Simulation summary

Si: the Si(001) surface with 1 B, 2 P and 1 H added, structure 5da902 by PBEsol -> energy referenced to the starting point -0.57 eV